Simulation summary

| compound | space group | system | theory | surface energy per unit area [J/m²] |
|---|---|---|---|---|
| awaruite (Ni3Fe) | - | (1 1 1) surface, slab thickness = 6.1 Å | DFT-PBE | 2.01 |
| In2PAs(11-20) surface | R3m | slab thickness = 4.3 Å | PBE+D3(BJ) | 0.63 |